Calculated properties

When LiFeHfZrO6 in #146 is calculated with PET-OMat-S (machine-learned potential), the minimum optical phonon frequency ω_min at the Γ point (imaginary modes negative) is 134.2 cm⁻¹.
When CuCdGaS3 in #8 (ordering with P1 symmetry, 57% of pairs unlike) is calculated with HSE06 hybrid DFT, the ΔHf is -0.71 eV per atom.
When Sr2ZrSnO6 in #225 is calculated with HISS (remark: doubtful), the directionally averaged hole effective mass (harmonic mean) is 1.164 m0.
When Pd2AgCu2In in #156 is calculated with SevenNet-0 (machine-learned potential), the elastic stiffness c11 is 150.9 GPa, the elastic stiffness c12 is 110.4 GPa, the elastic stiffness c13 is 83.10 GPa, the elastic stiffness c33 is 180.4 GPa and the elastic stiffness c44 is -0.30 GPa.
We ran EAM (force field) on TaPd3 in #59 and found that its minimum optical phonon frequency ω_min at the Γ point (imaginary modes negative) is 11.03 cm⁻¹.
When ordered Mg0.4Hg0.6Te in #119 ((001) plane strained biaxially by +0.8%) is calculated with HSE06 hybrid DFT, the calculated bandgap is 1.05 eV.
We ran r2SCAN meta-GGA on brookite titania and found that its d_max from O to its first coordination shell is 2.053 Å.
We ran HSE06 hybrid DFT on YIrAl in P-62m (on the lattice of UIrAl) and found that its calculated bandgap is 0.00 eV.
When V2FePt5 in Cmmm is calculated with r2SCAN meta-GGA (remark: doubtful: it includes the strain energy of another functional's geometry), the ΔHf is -0.52 eV per atom.
We ran CHGNet 0.3.0 (machine-learned potential) on hcp ruthenium metal in #194 ((0001) plane strained biaxially by +0.8%) (remark: without LO-TO splitting) and found that its ω_max(Γ) is 124 cm⁻¹.
We ran PET-OMat-S (machine-learned potential) on Mg2PtPd3 in #65 ((001) plane strained biaxially by +1.5%) and found that its mean atomic volume is 16.0 Å³/atom.
When ScSeF in #12 is calculated with SCAN+rVV10, the ΔHf is -2.88 eV per atom.